Within HSE, rhombohedral Al4As4SeZn (R3m) is found to have a K_0 of 72 GPa.